{"formula": "TaMoN", "sg": "P4/nmm, #129", "xc": "r2SCAN+rVV10", "mass per unit volume [g/cm^3]": 13.13, "formation energy with respect to competing phases [meV atom⁻¹]": 10, "E_coh per atom [eV/atom]": 7.28, "D(E_F) [per eV per atom]": 0.23}